Simulation summary

r2SCAN+SOC predicts that Ba8PbGeP2 [P4/mmm, #123] ((1+1) SL) has a near-Fermi-level density of states (DOS, window half-width ≈ 0.4 eV) of 0.537 states/eV per atom.
PBEsol predicts that paramontroseite vanadium(IV) oxide has an E_f of -2.38 eV per atom. Measurements on V2O4 (P21/c) find a formation enthalpy of -344 kcal/mol (298 K).